Calculated properties

CHCCHCHC(ads) → CHCCH(ads) + CHC(ads) on Cu(111) by harmonic transition-state theory on rev-vdW-DF2 (remark: this method missed its lab check on barriers) => log₁₀ of the forward rate constant kf (s⁻¹) at 200 °C -3.5, log₁₀ of the forward rate constant kf (s⁻¹) at 300 °C -0.4, log₁₀ of the forward rate constant kf (s⁻¹) at 400 °C 1.8, base-10 logarithm of the per-site reverse rate constant in s⁻¹ at 300 °C and unit coverages 7.4
pristine (100) surface of TiN, (1-ethyl-1,4-cyclohexadiene)(ethylbenzene)ruthenium adsorbed on a full inhibitor layer of acetic acid (bound by AcOH → C2H3O2* + ½ H2; 5.6 per nm²), less one molecule per cell,, cell footprint 1.78 nm² by rev-vdW-DF2//r2SCAN+rVV10 (remark: not checked against measurements) => adsorption energy of the intact molecule, negative when bound -0.89 eV
β-Si3N4(0001) with 6.0 NH2 and 6.0 NH per nm², etch step (*N)SiF3 + HF(g) + NH3(g) → *NH + NH3(g) + SiF4(g) (HF breaking the last Si-N back bond, with NH3 as the proton's relay; once the site has reacted with 2 HF; the site also has a dative bond), 1.50 nm² cell by transition-state theory on rev-vdW-DF2//r2SCAN+rVV10 (remark: r2SCAN+rVV10 missed its lab check on barriers; the reference surface relaxed to a lower form) => log10 of the rate constant (s⁻¹) from the adsorbed state at 25 °C -0.8, log10 of the rate constant (s⁻¹) from the adsorbed state at 250 °C 4.8, log10 of the rate constant (s⁻¹) from the adsorbed state at 600 °C 7.7
orthorhombic antipolar HfO2 (space group No. 61, Pbca) containing tin on 3.12% of its cation sites, cell and ions relaxed to zero stress, single Hf31SnO64 SQS cell by LDA (remark: not checked against measurements) => smallest pseudocubic lattice constant 4.950 Å, bpc (apc ≤ bpc ≤ cpc) 5.002 Å, largest pseudocubic lattice parameter 5.176 Å
the reaction AlCl2* + CuI* → AlCl2I* + Cu* on Al-terminated θ-CuAl2(001) by harmonic transition-state theory on rev-vdW-DF2 (remark: this method missed its lab check on barriers; the surface itself rearranges; the saddle is only one stage's, and another may be higher; DFT didn't follow the whole path) => base-10 logarithm of the per-site reverse rate constant in s⁻¹ at 300 °C and unit coverages 9.2
Cl-terminated Si(100)-(2×1), one Cl per dimer atom, etch step (*Si)2SiCl2 + HCl(g) → (*Si)SiCl3 + *SiH (HCl breaking the Si-Si back bond; once the site has reacted with 1 HCl), simulation cell with a 1.18 nm² cross-section parallel to the surface by transition-state theory on ωB97M-V//r2SCAN+rVV10 (remark: r2SCAN+rVV10 missed its lab check on barriers; includes the strain of a crowded layer) => base-10 logarithm of the forward rate per unoccupied site in s⁻¹, from the gas at 1 Torr, 25 °C -26.3, base-10 logarithm of the forward rate per unoccupied site in s⁻¹, from the gas at 1 Torr, 250 °C -13.9, base-10 logarithm of the forward rate per unoccupied site in s⁻¹, from the gas at 1 Torr, 600 °C -7.2, log10 of the rate constant (s⁻¹) from the adsorbed state at 25 °C -20.7, log10 of the rate constant (s⁻¹) from the adsorbed state at 250 °C -7.4
Mo(110) (clean surface), MoCl5 adsorbed on a full inhibitor layer of tris(dimethylamino)(methyl)silane (bound by SiMe(NMe2)3 → SiC5H15N2* + C2H6N*; 1.3 per nm²), cell footprint 1.54 nm² by transition-state theory on optB88-vdW//r2SCAN+rVV10 (remark: not checked against measurements; the adsorbed precursor is ionized, so this holds only at about one per cell; with estimated vibrations) => Arrhenius desorption activation energy of the intact molecule at 400 °C 1.97 eV, common logarithm of k_des in s⁻¹ for the molecularly adsorbed species leaving intact at 250 °C -2.1, common logarithm of k_des in s⁻¹ for the molecularly adsorbed species leaving intact at 400 °C 2.1, common logarithm of k_des in s⁻¹ for the molecularly adsorbed species leaving intact at 550 °C 4.8
gaseous SnF4(AsH3), name: (arsine)tetrafluorotin by ωB97X-D3(BJ) => charge on the Sn atom from Hirshfeld population analysis (HPA) 0.77 e, Hirshfeld charge on each F atom -0.28 e, Hirshfeld charge on the arsine ligand 0.35 e
a 5-atom W cluster on monolayer MoS2, lowest form found, unreacted with the surface by GGA-PBEsol (remark: the same calculation in r2SCAN+rVV10 missed its lab check; rests on an intact structure that is metastable against reacting with the surface) => binding energy per atom relative to isolated adatoms (positive = bound) 3.26 eV, dissociation energy for loss of one atom as an isolated adatom 4.15 eV, energy per metal atom referenced to the bulk phase of the metal 3.33 eV, Eb = (E_slab + n E_atom − E_cluster/slab)/n 5.81 eV
Mo_3/α-cristobalite SiO2(101) with 4.9 single Si–OH groups per nm², no reaction with the surface by r2SCAN+rVV10 (remark: this method missed its lab check; rests on an intact structure that is metastable against reacting with the surface; the flat form isn't level) => energy of the heaped or upright form less the flat-lying form 0.13 eV
Pbcn Hf0.5Zr0.5O2 (011) slab in vacuum (5 cation layers), hkl relative to a 4.9 Å × 5.7 Å × 5.2 Å cell, alternating Hf and Zr cation planes, unpassivated by r2SCAN+rVV10 (remark: not checked against measurements; it may have no barrier to the lower form; only metastable; the k-mesh can miss a band edge) => ionization energy of the surface with the higher vacuum level 6.74 eV, ionisation potential referenced to the lower of the two faces' vacuum levels 6.45 eV, electron affinity (EA) at the higher-vacuum-level face 2.34 eV, electron affinity of the surface with the lower vacuum level 2.05 eV, calculated electronic band gap (counting any surface states) 4.4 eV
lone Ni atom on a free-standing graphene sheet with a 555777-type double vacancy by r2SCAN+rVV10 (remark: this method missed its lab check) => depth of the deepest binding site below the free-atom energy (positive if bound) 2.23 eV, transition-state energy for penetration relative to the free atom -0.13 eV, lowest-energy-site energy with respect to bulk nickel 2.62 eV, formation energy of the pass-through transition state, referenced to bulk Ni 4.72 eV, energy at the most stable site relative to an adatom on the pristine sheet -1.04 eV, ΔETS for passing through the sheet (ref. adatom on pristine sheet) 1.07 eV